- MgZn3S2Se2 (P3m1): PBE+D3 (remark: without LO-TO splitting) highest phonon wavenumber at q = 0 (without LO–TO splitting) 391 1/cm
- FeNi (R3̄m, no. 166): vdW-DF-cx formation energy per atom 0.01 eV/atom